Crystal  Case  Functional  Local spin population from Voronoi analysis [electrons]
diamond cubic silicon  point defect Mo(Si), charge 0, spin 1, about Td symmetry, nucleus: Si with 3 Si at 2.35 Å and 1 Mo at 2.45 Å, 2.45 Å from the atom with the most spin, mean of 4 alike  DD-PBE0 on HSE06 geometries  0.013